Simulation summary

Calculations on ordered Hf0.25Zr0.75S1.5Se0.5 [Cm, No. 8] with PBEsol yield a computed largest eigenvalue gap in the neighborhood of the Fermi level of 0.362 eV and a computed electronic gap between occupied and empty levels of 0.362 eV. Calculations on the point defect Ge_Al in AlScLa2O6 [P21/c, No. 14] (sublattice concentration 1/4) with r2SCAN yield an a-axis lattice constant of 5.579 Å, a cell parameter along the b axis of 5.588 Å, a lattice constant c of 9.650 Å, a mean dopant-site bond length (CN = 6) of 1.992 Å and a relative change in volume per atom of 1.762 %. With HSE03, we obtain for the (010) surface of LaCo2Ga5 [Immm] (6.8 Å film) a DOS within ~0.2 eV of EF of 0.345 states/eV per atom. With LDA, we obtain for P substituting for S in SnS [P21/m] (1 in 16) a computed electronic gap between occupied and empty levels of 0.000 eV.